First-principles data

When MgCd2Zn3Te6 [P3m1] is calculated with HISS+SOC, the calculated smallest direct gap is 1.849 eV.
When trigonal In₅GaP₅As [No. 156] is calculated with LDA (remark: doubtful: the gap is so narrow that the bands may be crossed or inverted), the calculated smallest direct gap is 0.110 eV.
We ran DSH on rhombohedral Zn₂InGa₃O₈ (zinc indium gallium oxide) [No. 166] and found that its calculated smallest direct gap is 5.116 eV.
We ran PBEsol on orthorhombic Rb₂PdF₃Cl [No. 38] (with the lattice vectors of K₂PdF₃Cl) and found that its calculated smallest direct gap is 1.527 eV.